Computed values

crystal; space group; method; modulus of elasticity in shear [GPa]; elastic modulus [GPa]
ZrAu; P4/mmm; DFT-r2SCAN; 40; 108
Gd2Ru3Al; R-3m; DFT-r2SCAN; 42; 114
IrSb6O12; R-3; DFT-r2SCAN; 14; 35
Sc2GeSe; R-3m; DFT-r2SCAN; 51; 125
GaTaO4; Pnc2; DFT-r2SCAN; 85; 226
Cs4AuCl; P2/m; r2SCAN+rVV10; 1; 3
TaAs; I4_1md; DFT-r2SCAN; 104; 264
Ge2Te2S; Fdd2; r2SCAN+rVV10; 10; 25
NdPd3S4; Pm-3n; DFT-r2SCAN; 35; 94
Ho2Rh3Ga5; Ibam; DFT-r2SCAN; 52; 138
TiAuAl; P6_3/mmc; r2SCAN+rVV10; 66; 173
Ca7ZnZr12O32; Cm; DFT-r2SCAN; 44; 116
Pd4Pt4Cd; I4/mmm; DFT-r2SCAN; 62; 170
La3GeTe2; Immm; r2SCAN+rVV10; 34; 85
MnSi17N24; Pm; DFT-r2SCAN; 112; 292
ZrFeAl; Amm2; DFT-r2SCAN; 78; 193
Ba3OsN3; P63/m; DFT-r2SCAN; 29; 74
CsMgTl11; C2/m; r2SCAN+rVV10; 9; 24
Ti8C3N4; C2/m; DFT-r2SCAN; 182; 442
LaSb3O9; P2_1/m; DFT-r2SCAN; 85; 212
ordered CaTe0.75S0.25; P-43m; r2SCAN+rVV10; 4; 11
NaFeSnO4; Pmc21; r2SCAN+U; 76; 193
MnGa4Al; I4/mcm; DFT-r2SCAN; 33; 85
Gd2BiI2; P-3m1; r2SCAN+rVV10; 13; 34